DFT results

[DFT-r2SCAN] orthorhombic barium aluminum selenide (BaAl4Se7) in Pmn21, (110) surface plane: specific surface energy = 0.52 J/m2
[DFT-r2SCAN] SrLa2Ta2N6 in I4/mmm, (101) surface: specific surface energy = 1.17 J/m2
[DFT-r2SCAN] ZnSnSb2 in I-42d, (101) surface: specific surface energy = 0.59 J/m2
[DFT-r2SCAN] tetragonal LiTi2Ir3 intermetallic in P4/mmm, (001) surface plane: specific surface energy = 1.87 J/m2
[DFT-r2SCAN] hexagonal yttrium hafnium nitride (YHf2N3) in P63/mmc, (10-11) surface plane: specific surface energy = 1.95 J/m2
[DFT-r2SCAN] orthorhombic strontium nickel germanide (Sr2Ni9Ge) in Cmmm, (130) surface plane: specific surface energy = 1.48 J/m2
[DFT-r2SCAN] Ag2BeSiO4 in I-4, (100) surface: specific surface energy = 0.89 J/m2
[DFT-r2SCAN] triclinic Ag1 Ga7 O28 Si8 in P1, (1-11) surface plane: specific surface energy = 0.97 J/m2
[r2SCAN+rVV10] orthorhombic Cs2MoO4, (010) surface plane: specific surface energy = 0.33 J/m2
[DFT-r2SCAN] rhombohedral Br1 Cl4 Li5 in R-3m, (10-14) surface plane: specific surface energy = 0.27 J/m2
[DFT-r2SCAN] hexagonal strontium nickel germanide (Sr2NiGe3) in P6/mmm, (0001) surface plane, spin polarization neglected: specific surface energy = 1.13 J/m2
[DFT-r2SCAN] rhombohedral sodium magnesium bromide (Na2Mg3Br8) in R-3m, (11-23) surface plane: specific surface energy = 0.23 J/m2
[DFT-r2SCAN] hexagonal zirconium tin phosphide (Zr5Sn3P) in P63/mcm, (11-20) surface plane: specific surface energy = 1.68 J/m2
[DFT-r2SCAN] η-Mn3N2 in I4/mmm, (110) surface: specific surface energy = 1.01 J/m2
[DFT-r2SCAN] Nowotny phase Nb5Si3N, (20-21) surface plane: specific surface energy = 2.48 J/m2
[DFT-r2SCAN] monoclinic gadolinium yttrium iron oxide (GdY3Fe4O12) in Pm, (121) surface plane: specific surface energy = 1.29 J/m2